compound  symmetry  case  theory  remark  result
trigonal AuPd₂AgSn₂  P3m1, No. 156  on the lattice of AuPd2NiSn2  r²SCAN  -  ⟨d_NN⟩ 2.716 angstrom; mean Ag-site bond distance (CN = 11) 2.882 angstrom
rhombohedral BiGaTe₃  R3m, No. 160  on the lattice of BiSbTe3  r²SCAN  -  ⟨d_NN⟩ 3.046 angstrom; mean Ga-site bond distance (CN = 6) 3.101 angstrom
tetragonal Sr₂CuSeO₆  I4/m, No. 87  on the lattice of Sr2CuTeO6  r²SCAN  -  ⟨d_NN⟩ 2.023 angstrom; mean Se-site bond distance (CN = 6) 1.849 angstrom
nevskite (bismuth monoselenide)  -  +1.5% uniaxial strain along [1-100], other dimensions held  r2SCAN+D3(BJ)  -  ⟨d_NN⟩ 2.926 angstrom; minimum first-shell distance around Se 2.861 angstrom; longest Se–X distance (X = first-shell neighbor) 3.111 angstrom
orthorhombic ordered Sn₀.₆Ge₀.₄  Imm2, No. 44  -1.5% uniaxial strain along [001], other dimensions held  r²SCAN  -  ⟨d_NN⟩ 2.613 angstrom; minimum first-shell distance around Sn 2.643 angstrom; longest Sn–X distance (X = first-shell neighbor) 2.814 angstrom
trigonal Pd₂PTe₃  P3̄m1, No. 164  on the lattice of Pd2AsTe3  PBEsol  -  ⟨d_NN⟩ 2.591 angstrom; mean P-site bond distance (CN = 3) 2.492 angstrom
rhombohedral CH₆F₆N₃As  R3̄m, No. 166  at 3 GPa  r2SCAN+D3(BJ)  doubtful: two programs disagree under rVV10  ⟨d_NN⟩ 1.324 angstrom; minimum first-shell distance around F 1.734 angstrom; longest F–X distance (X = first-shell neighbor) 1.737 angstrom
orthorhombic scandium(III) selenide  Fddd, No. 70  +3% uniaxial strain along [001], other dimensions held  r²SCAN  -  ⟨d_NN⟩ 2.699 angstrom; minimum first-shell distance around Se 2.689 angstrom; longest Se–X distance (X = first-shell neighbor) 2.789 angstrom
orthorhombic CuGaSnSe₄  Imma, No. 74  on the lattice of CuAlSnSe4  r²SCAN  -  ⟨d_NN⟩ 2.476 angstrom; mean Ga-site bond distance (CN = 6) 2.608 angstrom
orthorhombic ZrNb₂WSe₈  Pmm2, No. 25  on the lattice of VNb2WSe8  r2SCAN+D3(BJ)  -  ⟨d_NN⟩ 2.566 angstrom; mean Zr-site bond distance (CN = 6) 2.640 angstrom
orthorhombic InB₆N₄As₃  Imm2, No. 44  -2.4% biaxial strain in the (010) plane, other dimensions held  r²SCAN  -  ⟨d_NN⟩ 1.792 angstrom; minimum first-shell distance around In 2.101 angstrom; longest In–X distance (X = first-shell neighbor) 2.101 angstrom
orthorhombic Ba₂CdAs₂  Ibam, No. 72  +1.5% shear strain between [001] and [010]  HSE06  -  ⟨d_NN⟩ 2.995 angstrom; minimum first-shell distance around Cd 2.756 angstrom; longest Cd–X distance (X = first-shell neighbor) 2.771 angstrom